ZrCd3 [I4/mmm] was studied in r2SCAN meta-GGA, where its E_f equals -0.09 eV/atom.

Within MACE-MPA-0 (machine-learned potential), Ba2Te3 [I41md] is found to have an E_f of -1.43 eV/atom.

Mn2OSe [R-3m] was studied in DFT (PBEsol), where its E_f equals -0.62 eV/atom.

Within PBE+D3, MgSn3O4 [Cm] (remark: doubtful: it includes the strain energy of another functional's geometry) is found to have an E_f of -1.44 eV/atom.

PbCd3S4 [R3m] was studied in PET-OMAD-S (machine-learned potential), where its E_f equals -0.54 eV/atom.

Pb2HfTiO6 [P4/mmm] was studied in r2SCAN meta-GGA (remark: doubtful: it includes the strain energy of another functional's geometry), where its E_f equals -2.68 eV/atom.

spinel CdCr2S4 [Fd-3m] was studied in SevenNet-l3i5 (machine-learned potential), where its E_f equals -0.72 eV/atom.

Within DFT (PBEsol), Zn4SeTe3 [P-4m2] is found to have an E_f of -0.45 eV/atom.